Computed values

Compound & Space group & System & Functional & Remark & Hydrogen adsorption energy minus sulfur adsorption energy calculated with the RPBE functional [eV] \\
\hline
MgPd8Sb2 & Immm & - & RPBE & +0.81 eV on another face & 0.52 \\
monoclinic Pt$_{3}$IrGe$_{4}$ & P2$_{1}$/m & slab: large & RPBE & +0.21 eV on another face & 0.48 \\